Calculated properties

Formula  Space group  System  Theory  Remark  Result
Ba2FeTaO6  P4/mmm  -  GGA-PBE  not the ground state  density of states within about 0.2 eV of the Fermi level 0.238 states/eV per atom; spin polarisation near the Fermi level -55.75 %; largest spin moment on one atom 3.558 μB
monoclinic BiAsN2F2  C2/c, monoclinic  -  PBE+D3  doubtful: the k-points may have missed a band edge, or a crossing of bands  computed band gap 2.14 eV
orthorhombic La3Fe2AlO9  Cmmm, orthorhombic  -  LDA  -  magnetic moment 0.42 μB/atom
rhombohedral Fe4Pd  R-3m, rhombohedral  -  MACE-MPA-0 (machine-learned potential)  without LO-TO splitting  highest zone-center phonon 210 cm-1
trigonal MgZn2SSe2  P3m1, trigonal  -  PBE0  -  computed band gap 3.46 eV
InGa2As3  P63mc  -  GGA-PBE  -  density 5.156 g/cm³; mean distance to the nearest neighbour 2.523 Å; lattice constant a 4.157 Å; lattice constant c 20.62 Å; mean distance from the As site to its 4 nearest neighbours 2.558 Å
monoclinic Mo3Fe3AlGe  Pm, monoclinic  +0.8% equibiaxial strain in (010)  GGA-PBE  -  magnetic moment 0.78 μB/atom
trigonal ZnBeSeTe  P3m1, trigonal  -  PW91  -  computed band gap 1.27 eV
CoNi2Cu4  Imm2  +1.5% uniaxial strain along [010]  GGA-PBE  -  lattice constant a 2.491 Å; lattice constant b 3.691 Å; lattice constant c 17.55 Å; density 8.859 g/cm³; mean distance to the nearest neighbour 2.469 Å; shortest distance from Co to its first shell of neighbours 2.456 Å
monoclinic ordered Ge0.25Si0.75O2  C2, monoclinic  -2.25% equibiaxial strain in (001)  rigid-ion Morse (force field)  -  energy relative to the unstrained cell 2.182 meV/atom; mean in-plane stress, positive in tension -1.198 GPa
trigonal RuMo2Si6  P-3m1, trigonal  -  MACE-MPA-0 (machine-learned potential)  -  volume 14.9 Å³/atom
orthorhombic Ta2P3  Pnma, orthorhombic  -  GGA-PBEsol  -  density of states within about 0.4 eV of the Fermi level 0.426 states/eV per atom
Sb2TiScO6  Pmm2  -  GGA-PBEsol  -  volume 13.4 Å³/atom
monoclinic Be5ZnO6  Cm, monoclinic  -  MACE-MPA-0 (machine-learned potential)  without LO-TO splitting  highest zone-center phonon 893 cm-1
TaSe2  -  2D slab, in-plane uniaxial ε = -2%, ⊥ shortest lattice translation  PET-MAD-S 1.6 (machine-learned potential)  -  lowest optical phonon at the zone centre (negative if imaginary) 127.9 cm⁻¹
trigonal In3PAs2  P3m1, trigonal  uniaxial [0001] strain of +1%  GGA-PBE  without LO-TO splitting  highest zone-center phonon 289 cm-1